Simulation summary

AlGa5N6 (space group P31m), (10-10) face, 14.4 Å film | HSE06@PBE | EA 3.6 eV